DFT results

With r2SCAN, we obtain for Cu2ZnMnS4 [I-42m, tetragonal] an ε_2^inter(3 eV) of 3.9 and an ε_2^inter(5 eV) of 3.0.

With r2SCAN, we obtain for Ca2NiSi [Amm2, orthorhombic] an ε_2^inter(0.5 eV) of 17, an ε_2^inter(0.75 eV) of 25, an ε_2^inter(1 eV) of 16, an ε_2^inter(1.25 eV) of 11, an ε_2^inter(1.5 eV) of 12 and an ε_2^inter(2 eV) of 11.

Calculations on Ce2CoIn8 [P4/mmm, tetragonal] with r2SCAN yield an ε_2^inter(0.5 eV) of 71, an ε_2^inter(0.75 eV) of 50, an ε_2^inter(1 eV) of 46, an ε_2^inter(1.25 eV) of 40, an ε_2^inter(1.5 eV) of 33 and an ε_2^inter(2 eV) of 25.

With r2SCAN, we obtain for Sc3RuZn8 [P3m1, trigonal] an ε_2^inter(0.5 eV) of 82, an ε_2^inter(0.75 eV) of 59, an ε_2^inter(1 eV) of 30, an ε_2^inter(1.25 eV) of 30, an ε_2^inter(1.5 eV) of 24 and an ε_2^inter(2 eV) of 20.

With r2SCAN, we obtain for CaZrAs [I4/mmm] an ε_2^inter(3 eV) of 8.5 and an ε_2^inter(5 eV) of 8.1.

Calculations on PaPdSi [P3m1] with r2SCAN yield an ε_2^inter(0.5 eV) of 19, an ε_2^inter(0.75 eV) of 36, an ε_2^inter(1 eV) of 26, an ε_2^inter(1.25 eV) of 29, an ε_2^inter(1.5 eV) of 36 and an ε_2^inter(2 eV) of 25.

With r2SCAN, we obtain for Au2InSn [Pm, monoclinic] an ε_2^inter(3 eV) of 7.5 and an ε_2^inter(5 eV) of 3.8.

Calculations on Ni4Be3Si [R-3m] with r2SCAN yield an ε_2^inter(0.5 eV) of 72, an ε_2^inter(0.75 eV) of 29, an ε_2^inter(1 eV) of 15, an ε_2^inter(1.25 eV) of 12, an ε_2^inter(1.5 eV) of 10 and an ε_2^inter(2 eV) of 11.

Calculations on Y2Au6In [P-3m1, trigonal] with r2SCAN yield an ε_2^inter(0.5 eV) of 99, an ε_2^inter(0.75 eV) of 85, an ε_2^inter(1 eV) of 45, an ε_2^inter(1.25 eV) of 29, an ε_2^inter(1.5 eV) of 21 and an ε_2^inter(2 eV) of 16.

With r2SCAN, we obtain for LaY2InC [P4/mmm, tetragonal] an ε_2^inter(0.5 eV) of 24, an ε_2^inter(0.75 eV) of 20, an ε_2^inter(1 eV) of 16, an ε_2^inter(1.25 eV) of 16, an ε_2^inter(1.5 eV) of 19 and an ε_2^inter(2 eV) of 18.

With r2SCAN, we obtain for ZrCo6Ge6 [P6/mmm] an ε_2^inter(0.5 eV) of 47, an ε_2^inter(0.75 eV) of 34, an ε_2^inter(1 eV) of 29, an ε_2^inter(1.25 eV) of 33, an ε_2^inter(1.5 eV) of 18 and an ε_2^inter(2 eV) of 17.

Calculations on La3Ni8In [R3m] with r2SCAN yield an ε_2^inter(0.5 eV) of 66, an ε_2^inter(0.75 eV) of 45, an ε_2^inter(1 eV) of 49, an ε_2^inter(1.25 eV) of 40, an ε_2^inter(1.5 eV) of 27 and an ε_2^inter(2 eV) of 26.